{"compound": "WAlO4", "space_group": "Cmmm", "system": "+1.5% biaxial strain in the (001) plane, other dimensions held", "method": "MACE-MPA-0 (machine-learned potential)", "remark": "doubtful: it relaxed to a cell whose proportions differ from the given one's by over 8%", "E_strain [meV per atom]": 6.722, "mean in-plane stress (negative in compression) [GPa]": 6.505}
{"compound": "ordered Cd0.6Zn0.4Se0.6Te0.4", "space_group": "Cm, monoclinic", "system": "-1.5% uniaxial strain along [100]", "method": "Stillinger-Weber (force field)", "E_strain [meV per atom]": 1.537, "uniaxial normal stress (compression negative) [GPa]": -1.172}
{"compound": "CuC2N3", "space_group": "Cmcm, orthorhombic", "system": "+1% uniaxial strain along [001]", "method": "rev-vdW-DF2", "E_strain [meV per atom]": 0.251, "uniaxial normal stress (compression negative) [GPa]": 0.803}
{"compound": "Ti5C4N", "space_group": "Immm, orthorhombic", "system": "+2.25% biaxial strain in the (010) plane, other dimensions held", "method": "GFN1-xTB (tight binding)", "E_strain [meV per atom]": 18.14, "mean in-plane stress (negative in compression) [GPa]": 12.03}
{"compound": "CdIn2SiO6", "space_group": "R3, rhombohedral", "system": "+4.5% uniaxial strain along [0001], other dimensions held", "method": "r2SCAN meta-GGA", "E_strain [meV per atom]": 17.09, "uniaxial normal stress (compression negative) [GPa]": 11.02}
{"compound": "Sr2SnO4", "space_group": "P21/c", "system": "+1.6% uniaxial strain along [010], other dimensions held", "method": "DFT (PBEsol)", "E_strain [meV per atom]": 1.785, "uniaxial normal stress (compression negative) [GPa]": 2.434}
{"compound": "ordered Pb2CdTe0.5S0.5Se2", "space_group": "C2, monoclinic", "system": "+0.8% biaxial strain in the (100) plane", "method": "DFT (PBEsol)", "E_strain [meV per atom]": 0.674, "mean in-plane stress (negative in compression) [GPa]": 0.551}
{"compound": "MoO3-II", "space_group": "P21/m", "system": "+3% uniaxial strain along [100]", "method": "r2SCAN+rVV10", "E_strain [meV per atom]": 4.174, "uniaxial normal stress (compression negative) [GPa]": 3.577}